Computed values

- interstitial H near the interface of pseudomorphic Si on Si0.75Ge0.25(001), 1.3 Å into the Si from interface 1, bonded to 2 Si at charge +1, bonded to 1 Si at charge -1: HISS (remark: one site in one model; a metastable level in HSE06; the same calculation in HSE06 missed its lab check) thermodynamic charge-state transition energy (+1/0) from the valence band top of Si0.75Ge0.25 0.94 eV, thermodynamic charge-state transition energy (0/-1) from the valence band top of Si0.75Ge0.25 0.73 eV
- silicon vacancy near the interface between SiO2 and Si0.75Ge0.25(001) strained to the Si lattice, 3.3 Å from interface 2 on the Si0.75Ge0.25 side, at a site with 1 Ge and 3 Si nearest neighbours: HISS (remark: one site in one model; a metastable level in HSE06; the defect moves or rebonds away from this site; a nearby site is lower; a lower state of another sort isn't counted; not converged with the cell's size; the same calculation in HSE06 missed its lab check) thermodynamic charge-state transition energy (+2/+1) from the valence band top of Si0.75Ge0.25 0.02 eV
- H_i near the HfO2/SiO2/Si0.75Ge0.25(001) interface (Si0.75Ge0.25 strained to Si), depth 0.5 Å in Si0.75Ge0.25 from interface 4 between its lower (001) face and SiO2, coordinated by 1 Si at q = +1, by 1 Si at q = -1: hybrid DFT (HSE06) (remark: one site in one model; a metastable level; this method missed its lab check) thermodynamic charge-state transition energy (0/-1) from the valence band top of Si0.75Ge0.25 0.23 eV, CTL (0/-1) depth below the Si0.75Ge0.25 CBM 0.68 eV, defect level (0/-1) above E_V of a-HfO2 3.74 eV, (0/-1) charge transition level below the CBM of amorphous HfO2 1.82 eV, defect level (0/-1) above E_V of a-SiO2 4.31 eV, (0/-1) charge transition level below the CBM of amorphous SiO2 3.17 eV